DFT results

compound  symmetry  case  functional  remark  result
the reaction Ru(tmm)(CO)3* + O* → Ru(CH2C(CH)CH2)(CO)3* + OH* on Ru(10-11)  -  tmm: trimethylenemethane  rev-vdW-DF2  -  breaking C-H bond distance at the TS 1.54 Å; H–O distance in the transition state, forming bond 1.31 Å; magnitude of the imaginary vibrational wavenumber at the saddle point, slab kept rigid 1614 1/cm; transition-state net Bader charge of the adsorbate -2.03 e; change in forward activation energy on including zero-point energy -0.16 eV
OH-terminated α-cristobalite SiO₂(101) bearing 4.9 single Si–OH groups per square nanometer  -  Si atom (in SiH2; bonded to 2 H, and to O of the surface) of the adsorbed product of the step O-SiH2(NEt2)* + H → O-SiH2* + HNEt2 (earlier: SiH2(NEt2)2 binds at O-H and loses NEt2 as HNEt2), adsorption density 0.61 nm⁻²  HSE06 ΔSCF on r²SCAN+rVV10 geometries  its lab check passed, but had no case like this; the product may have lower forms  Si 2p3/2 XPS peak position on a binding-energy scale zeroed at the adsorbate-free surface's vacuum level and calibrated with one measured line 107.69 eV; Si 2p3/2 chemical shift referenced to the substrate's own Si 2p3/2 line -1.00 eV
carbon (C)  Fd3̄m, No. 227  tungsten at an interstitial site, neutral charge state, defect density 1×10²⁰ cm⁻³  PBEsol (partly with r²SCAN force constants) + T-matrix and Boltzmann transport  the same calculation in r2SCAN missed its lab check; from a small supercell, whose images affect the defect strongly  average phonon-defect scattering rate at 4 THz due to force-constant changes only 0.46 ns⁻¹; average phonon-defect scattering rate at 6 THz due to force-constant changes only 2.4 ns⁻¹; average phonon-defect scattering rate at 8 THz due to force-constant changes only 8.1 ns⁻¹; average phonon-defect scattering rate at 12 THz due to force-constant changes only 67 ns⁻¹; average phonon-defect scattering rate at 16 THz due to force-constant changes only 200 ns⁻¹; average phonon-defect scattering rate at 24 THz due to force-constant changes only 150 ns⁻¹
aqueous conversion of [Bi(NH3)(OH)(H2O)4]²⁺ (octahedral, singlet) to [Bi(NH3)(OH)(H2O)5]²⁺ (pentagonal bipyramidal, singlet)  -  balancing H2O in the liquid state  ωB97M-V/SMD//B3LYP-D4 with 12 explicit outer waters and a learned potential's vibrations  not checked against measurements; unsure by about 10 kJ/mol  standard Gibbs free energy change at 25 °C 24.0 kJ/mol
substrate-free HfO₂ film with a thickness of 8 cation layers, cut parallel to the (011) plane of the polar Pca21 crystal  -  polar axis along c, 4 H₂O adsorbed on each surface and 1 H⁺ transferred from the positive to the negative surface per 37 Å² cell  PBEsol on r²SCAN+rVV10 geometries  not checked against measurements; some molecules are loosely bound and turn easily; sensitive to the arrangement of H  vacuum level offset ΔE_vac (positive polar face minus negative polar face) 1.46 eV
decomposition of surface-bound CH₃CN to surface-bound CH₂CN and hydrogen adatom on Cu(111)  -  -  harmonic transition-state theory on RPBE//rev-vdW-DF2  -  log10 kf(200 °C) in s⁻¹ -2.1; log10 kf(300 °C) in s⁻¹ 0.4; log10 kf(400 °C) in s⁻¹ 2.2; log10 of the reverse reaction rate per site in s⁻¹ at unit coverages and 300 °C 8.2; log10 of the fraction of gas-phase collisions with the surface that lead to reaction at 300 °C -15.7
H atom transfer from adsorbed CH₃N to the Si-terminated CoSi₂(111) surface, leaving CH₂N*  -  -  r²SCAN+rVV10//rev-vdW-DF2  not checked against measurements  ΔE_rxn (species adsorbed separately) -0.29 eV
an isolated pair of neutral Ca and Y atoms  -  lowest electronic state found, positive if the Y end is positive  scalar-relativistic r²SCAN  -  μ at 2 Å separation -0.57 D; μ at 2.2 Å separation -3.41 D; μ at 2.4 Å separation -2.45 D; μ at 2.6 Å separation 1.59 D; μ at 2.8 Å separation 0.93 D
gas-phase dissociative ionization e⁻ + Ti(vinyl)4 → Ti(vinyl)3 + C2H3⁺ + 2 e⁻  -  -  B2GP-PLYP-D3(BJ)//ωB97X-D3(BJ)  not checked against measurements  thermodynamic energy threshold E_thr at 0 K 11.42 eV
low-density a-InGaZnO₄ model with ρ = 4.75 g·cm⁻³  -  In atom (with a share of the trapped electrons; neighbours O at 2.15, 2.25, 2.50 and 2.52 Å; nearest metal Zn at 2.70 Å; 2.47 Å from the defect) at an O vacancy holding one H (charge -1; as H on metal; the missing O was bonded to 1 In, 1 Ga and 1 Zn; nearest metals Zn at 1.6 Å, Ga at 2.0 Å, In at 2.5 Å, Ga at 3.2 Å and Zn at 3.7 Å)  r2SCAN meta-GGA  such values missed their lab check, which had only other elements; a learned potential made the glass; metals trap two of the electrons, and in HSE06 such forms are almost never as stable as charge +1  nuclear quadrupole interaction constant C_Q(¹¹⁵In) 284 MHz; quadrupole asymmetry parameter η 0.83
Si(100)-(2×1), with one F on each dimer atom  -  etch step (*Si)2(*SiF)Si• + F2(g) → (*Si)2(*SiF)SiF + F(g) (the dangling bond taking F from F2), 1.18 nm² cell  r²SCAN+rVV10  this method missed its lab check on barriers; no saddle was found; other bonds change too; semilocal DFT tends to lower or remove radicals' barriers; the path was followed in a higher electronic state  effective activation energy Ea,eff (largest uphill climb from any state to a later one, desorption included) 3.74 eV
Si–Si cleavage through NH₃-assisted water attack on SiH₂(SiH₃)-SiH₃ (a molecular model of silicon) in aqueous solution  -  with 3 extra explicit water molecules and 1 M etchant, via an associative route  ωB97M-V/SMD//B3LYP-D4  this method missed its lab check  electronic energy of the pre-reaction complex with respect to the separated reactants -23.3 kJ/mol; ΔE_elec of TS1 (Si-O formation) vs. separated reactants 15.1 kJ/mol; electronic energy of formation of the first intermediate (adduct) from the isolated reactants 9.5 kJ/mol; electronic energy of transition state 2, where the silicon–silicon bond breaks, relative to infinitely separated reactants 23.9 kJ/mol; Eel(INT2, bond cleaved, new group on the center) − Eel(separated reactants) 21.4 kJ/mol; electronic energy of the hydrogen-transfer transition state (TS3) referenced to the infinitely separated reactants 30.1 kJ/mol
zirconium-doped wurtzite Al₀.₇₅Sc₀.₂₅N (6.25% of the cation sites) with 2.08% compensating cation vacancies  -  (0001) layer biaxially strained by -2%, one Al₃₂Sc₁₂Zr₃N₄₈ quasirandom cell, no configurational averaging  r2SCAN meta-GGA  not checked against measurements  a-axis length 3.213 Å; unit-cell dimension along the c axis 5.058 Å
bare NiSi(010), in the setting Pnma, whose b is the shortest axis  -  O atom (bonded to C, and to Si of the surface) of intact adsorbed CF3COOH, coverage 0.89 per nm²  RPBE ΔSCF on r²SCAN+rVV10 geometries  its lab check passed, but had no case like this; the thin slab distorts; the surface is metastable, as it has a lower form; at best metastable, as a reacted form is lower  O 1s core-electron binding energy (CEBE) from EF on a scale anchored to one measured line 531.84 eV
bimolecular gas-phase addition step H₂O + MoO₂Cl₂ → MoO(OH)₂Cl₂  -  -  ωB97M-V//ωB97X-D3(BJ)  not checked against measurements  298 K activation enthalpy for the singlet channel measured from the separated-reactant asymptote 75.7 kJ/mol
a-Si₃N₄ surface bearing 4.3 NH₂ groups and 4.3 NH groups per nm²  -  reaction Ru(tmm)(CO)3 → Ru(tmm)(CO)2* + CO (Ru(tmm)(CO)3 = tricarbonyl(trimethylenemethane)ruthenium) at a full inhibitor layer of trichloro(propyl)silane (bound by Si(nPr)Cl3 + H* → SiC3H7Cl2* + HCl; 2.6 per nm²), less one molecule per cell,, lateral cell area: 1.16 nm²  rev-vdW-DF2//r²SCAN+rVV10  not checked against measurements; an unconfirmed saddle; its edge-sharing tetrahedra may be unusually reactive; one patch of a glass that a learned potential made; the slab has a lower form  ETS relative to the separated reactants 1.61 eV; reaction barrier from the adsorbed state 2.04 eV; ΔE‡ shift of the TS level by the inhibitor (inhibited − uninhibited, best site on each) 0.62 eV
Ti₂CN  I4₁/amd, No. 141  aluminum diffusing by the vacancy mechanism, alloy with ordered site occupancy, diffusing atom at a Ti lattice site, forming a pair with a missing Ti atom  RPBE on r²SCAN geometries  the same calculation in r2SCAN missed its lab check; diffusion in real samples may be far faster  activation energy of diffusion with equilibrium vacancies, referenced to bulk Ti 9.10 eV
ordered Hf₀.₅Zr₀.₅O₂  Pc, No. 7  titanium at the hafnium position, polar orthorhombic phase, Hf and Zr in alternate (001) planes, charge -2, spin 1, about C1 symmetry, nucleus: O with 1 Zr at 2.03 Å, 1 Hf at 2.06 Å and 1 Ti at 2.15 Å, 2.15 Å from the atom with the most spin  r²SCAN on HSE06 geometries  in a test radical the isotropic part was over 25% off the all-electron value  a_iso(¹⁷O) 1.82 MHz; ¹⁷O anisotropic hfi parameter (A∥ − a)/2 0.23 MHz
wet-etch step in which aqueous F⁻ breaks the Si-C bond of the SiC or SiCO model cluster Si(CH₂SiH₃)F₂-CH₂SiH₃  -  with 3 extra explicit water molecules and 1 M etchant, via an associative route  B3LYP-D4/C-PCM  this method missed its lab check; B3LYP-D4 and ωB97M-V disagree, so the saddle may be misplaced  Gibbs free energy increase at 25 °C between the two points that define the ωB97M-V barrier 193.2 kJ/mol
zirconia (ZrO₂)  Pca2₁, No. 29  niobium at the zirconium position, each chemical potential set to the energy per atom of the pure element  r²SCAN with HSE06 band edges  not checked against measurements  defect formation energy at mid-gap 2.12 eV; most stable charge state with the Fermi level at midgap 1 e
decomposition of surface-bound CH₂CO to surface-bound CH₂C and oxygen adatom on Co(0001)  -  -  RPBE//rev-vdW-DF2  not checked against measurements  ΔE_rxn (species adsorbed separately) -0.64 eV
electron-impact fragmentation of ReO₂(OH) gas into the cation ReO(OH)⁺ and the atomic anion O⁻  -  -  B2GP-PLYP-D3(BJ)//ωB97X-D3(BJ)  not checked against measurements  thermodynamic energy threshold E_thr at 0 K 14.20 eV
pseudomorphic Ir on V(100)  -  -  r²SCAN+rVV10  -  misfit strain εm of the film, referenced to its own fcc (100) (tensile positive) 9.7 %; biaxial misfit strain relative to bcc (100) at equal atomic volume (tensile positive) -2.2 %
clean C54-TiSi₂(001) slab  -  surface Ti atom (bonded to 8 Si, and to C of the adsorbate; level with the adsorbate-free surface's top heavy atom) beside reacted GaEt3 (split into C4H10Ga (on Si and Ti) and C2H5 (on Si and Ti)), adsorption density 0.64 nm⁻²  RPBE ΔSCF on r²SCAN+rVV10 geometries  its lab check passed, but had no case like this; the thin slab distorts; the surface is metastable, as it has a lower form; other products may be lower  Ti 2p3/2 chemical shift referenced to the substrate's own Ti 2p3/2 line 0.36 eV
Mo(C₆H₆)₂ adsorbed on 4H-SiC(0001) with monolayer OH termination of the top Si atoms  -  undissociated, 1.02 molecules/nm²  r²SCAN+rVV10  not checked against measurements; the gap nearly closes, so it's sensitive to the cell and method; an idealized termination  adsorbate binding energy Eb (more negative = stronger binding) -0.57 eV
amorphous silicon oxycarbide with 9% C and no H (modelled as Si42C10O64)  -  one Kr atom, at one cell's bottleneck, in a ring of 6 Si, 1 C and 5 O atoms, centred 1.8 Å from the nearest atom of the undisturbed glass, closest contact Kr to O 2.51 Å, at the transition state  r²SCAN+rVV10  the glass is a bond-switching model  Bader topological charge of Kr 0.02 e; max. atomic displ. (host atoms) 0.80 Å; strain energy stored in the glass 1.76 eV
sphalerite-type AlN with Er occupying 25% of the cation sublattice  -  0 GPa, Al₃₆Er₁₂N₄₈ quasirandom supercell, single configuration  r2SCAN meta-GGA  not checked against measurements  relative energy with respect to the wurtzite phase 110.9 meV per formula unit
rutile TiO2 with 1 Al for Ti and 1 F for O in 8 formula units  -  lowest arrangement found, (001) film at +2% biaxial strain, space group Cm, the ideal rutile cell's axes a ≤ b, single domain at 0 K and fixed strain  DFT (PBEsol)  the same calculation in r2SCAN+rVV10 missed its lab check; the cell is polar, so this may be a frozen ferroelectric's response; undoped rutile TiO2 comes out much too soft  isotropic average of the static dielectric tensor 158; zero-frequency dielectric constant for E ⊥ film plane 250; static dielectric tensor component εaa 112; static dielectric tensor component εbb 112; static dielectric constant along c 250
AlN  P63mc  P on N's site at the I1 stacking fault on (0001), charge 0  HSE06 on r²SCAN geometries  not checked against measurements  ΔE_seg (site adjacent to the fault plane, nearest position, negative = segregation favored) -0.235 eV
Ge on Zn's site with added H near the interface of amorphous Al2O3 on amorphous InGaZn4O7  -  2.3 Å into the amorphous InGaZn4O7 from interface 1  r2SCAN meta-GGA  one site in one model; shallow levels aren't counted; its depth differs with its charge  q for E_VBM ≤ EF ≤ E_CBM in a-InGaZn₄O₇ 3 e
amorphous Ga-Zn oxide (Ga:Zn = 1:1)  -  O atom (bonded to 3 Ga; 3.99 Å from the defect) at interstitial H (charge +1; as a hydroxyl; nearest metals Ga at 2.2 Å, Zn at 2.4 Å, Zn at 2.5 Å, Zn at 2.6 Å and Ga at 2.7 Å)  HSE06 on r²SCAN geometries  such values missed their lab check; a learned potential made the glass  ¹⁷O C_Q 4.84 MHz
a-In–Ga–Zn–O with cation ratio In:Ga:Zn = 2:1:1  -  O atom (bonded to 1 In, 1 Ga and 1 Zn; 3.13 Å from the defect) at interstitial H (charge -1; as a hydroxyl; nearest metals Zn at 2.5 Å, Ga at 2.8 Å, In at 2.8 Å, In at 3.0 Å and In at 3.0 Å)  LAK on r²SCAN geometries  such values missed their lab check; a learned potential made the glass; it may ionize in a larger cell; metals trap two of the electrons, and in HSE06 such forms are almost never as stable as charge +1  ¹⁷O C_Q 3.73 MHz